Task: estimate the DFT-PBEsol result for a substitutional aluminum impurity at the polonium site (AlPo) in At6Cs2Po in Fm-3m (1 in every 4 substituted).
Answer: ΔE_sub -0.56 eV

Q: What does N12 give for a substitutional antimony impurity at the tellurium site (SbTe) in AgBiTe2 in R-3m (1 in every 14 substituted)?
A: The ΔE_sub is 0.67 eV.

Task: estimate the DFT-r2SCAN result for Nb substituting for Ni in Ni2In3 in P-3m1 (1 in 12) (remark: doubtful).
Answer: ΔE_sub 1.92 eV

Q: What does DFT-HSE06 give for a substitutional chlorine impurity at the selenium site (ClSe) in InLiSe2 in I41/amd (1 in every 16 substituted) (remark: doubtful: it includes the strain energy of another functional's geometry)?
A: The ΔE_sub is -0.72 eV.

Task: estimate the PET-OMAD-S (machine-learned potential) result for a substitutional mercury impurity at the indium site (HgIn) in InSSbSn in R3m (1 in every 8 substituted).
Answer: ΔE_sub 0.44 eV

Task: estimate the DFT-r2SCAN result for a substitutional tin impurity at the manganese site (SnMn) (next to 8 Mn) in Heusler-type Mn3Si (1 in every 24 substituted) (remark: doubtful: the cells may be in different spin or electronic states, so their differences needn't come from the stated change).
Answer: ΔE_sub -0.12 eV

Task: estimate the MACE-MPA-0 (machine-learned potential) result for a substitutional iron impurity at the aluminum site (FeAl) in Al2MnSi in P63/mmc (1 in every 16 substituted).
Answer: ΔE_sub 0.38 eV

Task: estimate the DFT-r2SCAN result for a substitutional germanium impurity at the phosphorus site (GeP) (site 1 of 3) in AlAs2B4P3 in R3m (1 in every 12 substituted).
Answer: ΔE_sub 1.51 eV

Q: What does DFT-r2SCAN give for Ge substituting for Ti in D019 Ti3In in P63/mmc (1 in 18)?
A: The ΔE_sub is -0.24 eV.

Q: What does DFT-r2SCAN give for a substitutional cadmium impurity at the aluminum site (CdAl) in Ag2Al2Zn3 in C2/m (1 in every 8 substituted)?
A: The ΔE_sub is 0.11 eV.

Task: estimate the DFT (LDA) result for Br substituting for Te in Ca2TeCl2 in P-3m1 (1 in 6) (remark: doubtful: it includes the strain energy of another functional's geometry).
Answer: ΔE_sub 0.32 eV

Task: estimate the DFT-r2SCAN result for a substitutional nickel impurity at the palladium site (NiPd) (site 2 of 4) in Bi2Pd9Pt in P4/mmm (1 in every 18 substituted).
Answer: ΔE_sub 0.81 eV

Task: estimate the TM result for a substitutional cadmium impurity at the zinc site (CdZn) (14-fold site) in LaPd4Zn8 in C2/m (1 in every 16 substituted) (remark: doubtful: it includes the strain energy of another functional's geometry).
Answer: ΔE_sub 0.13 eV

Q: What does PET-MAD-S 1.6 (machine-learned potential) give for a substitutional iodine impurity at the tellurium site (ITe) in InNi5Te in P4/mmm (1 in every 4 substituted)?
A: The ΔE_sub is 1.27 eV.

Task: estimate the HSE06+D3(BJ) result for a substitutional zirconium impurity at the niobium site (ZrNb) (site 1 of 2) in Nb3S4 in P-3m1 (1 in every 12 substituted).
Answer: ΔE_sub -1.47 eV

Task: estimate the MS-PBEl result for a substitutional iron impurity at the platinum site (FePt) in InMgPt2 in P4/mmm (1 in every 16 substituted) (remark: doubtful: it includes the strain energy of another functional's geometry).
Answer: ΔE_sub 1.61 eV